Calculated properties

RPBE ΔSCF on r2SCAN+rVV10 geometries run on pristine Ta(110), C atom (in C10H8Mg; bonded to H and 2 C, and to Ta of the surface; one of 2 alike) of reacted MgCp2 (split into C10H8Mg (on Ta) and 2 × H (on Ta)), areal coverage of 0.81 per square nanometer (remark: its lab check passed, but had no case like this; other products may be lower) finished: C 1s core-level binding energy relative to EF (calibrated against one experimental peak) = 283.91 eV
r2SCAN+rVV10 run on hydroxylated α-Al2O3(1-102), with 4.1 terminal OH and 4.1 bridging OH per nm², after adsorbing 3.3 HCl per nm², simulation cell with a 1.22 nm² cross-section parallel to the surface (remark: from a provisional projection; the starting surface has a lower form) finished: H-O ICOHP (avg.), added H attached to 1 O = -8.96 eV, average covalent bond order ICOBI between H and O for newly added H bonded to 1 O = 0.74
harmonic transition-state theory on rev-vdW-DF2 run on CH3CH2OH* → CH2CH2OH* + H* on Cp-precovered Mo(110) (2.3 Cp/nm²), 1.75 nm² of surface per periodic cell (remark: this method missed its lab check on clean surfaces' barriers; any barrier to entering the layer is left out) finished: log10 of the reactive sticking coefficient at 300 °C, neglecting site blocking by the layer = -4.0
r2SCAN run on hexagonal boron nitride, N_B–Si_B, expt. lattice, Q = +1 (remark: such values missed their lab check, which had only other elements) finished: initial-state B 1s core-level binding-energy shift relative to the perfect crystal, averaged over 2 atoms 2.2 Å from the defect center = 1.13 eV, initial-state B 1s core-level shift ΔEB with respect to the perfect crystal for the atom at 3.0 Å from the defect centre = 1.63 eV, initial-state B 1s core-level binding-energy shift relative to the perfect crystal, averaged over 2 atoms 3.3 Å from the defect center = 0.87 eV, initial-state B 1s core-level binding-energy shift relative to the perfect crystal, averaged over 2 atoms 3.4 Å from the defect center = 0.94 eV, initial-state B 1s core-level shift ΔEB with respect to the perfect crystal for the atom at 3.5 Å from the defect centre = 1.64 eV, initial-state B 1s core-level shift ΔEB with respect to the perfect crystal for the atom at 3.7 Å from the defect centre = 0.71 eV
HISS run on regular Si-Si bond + Cl near the SiO2/Si(001) interface (model 3), distance from interface 1 into the Si: 1.6 Å (remark: one site in one model; the passivant doesn't stay bonded at the defect; the defect moves or rebonds away from this site; not checked against measurements) finished: Eb(Cl) at constant q = +1 (vs. free Cl atom, Eb > 0 means bound) = 2.72 eV, binding energy relative to an isolated Cl atom with the Fermi level at the Si valence band maximum (positive = bound) = 1.85 eV
LDA run on AlN (wurtzite, overall cation-site occupancy: Mg 25%, Hf 25%, adjacent basal planes filled with dopants in turn), stress-free conditions, Al24Mg12Hf12N48 computational cell, concerted polarization reversal of the whole cell via the layered hexagonal geometry (remark: the same calculation in r2SCAN+rVV10 missed its lab check; real films switch at far lower fields) finished: forward intrinsic coercive field (maximum-slope estimate from the switching path) = 9.2 MV/cm, intrinsic Ec from the steepest slope of the path (backward) = 9.2 MV/cm
RPBE//rev-vdW-DF2 run on H2 adsorbed on Al-terminated Al3Ta(110) precovered with 17.2 Al per nm², 1.4 nm² cell (remark: the same calculation in rev-vdW-DF2 missed its lab check on clean surfaces; a stray imaginary mode, so a lower structure may lie near) finished: ΔE_ads (negative for stable adsorption) = 0.01 eV, ΔE_ads relative to the clean surface (positive = weaker adsorption) = 0.00 eV
PBEsol run on Mg transport along the coincidence interface of Cu(111) with Ti(0001), 4:3 surface cells in registry, relative rotation 30°, titanium strained by -0.6% and -0.6% (remark: the same calculation in r2SCAN missed its lab check; an idealized interface) finished: energy of Mg in the substitutional position above its ground-state configuration there = 0.00 eV, relative energy of the substitutional Mg–vacancy pair on Cu sites, referenced to the most stable Mg state there = 0.55 eV, energy penalty for Mg as an interstitial or interstitialcy relative to its most stable state there = 0.93 eV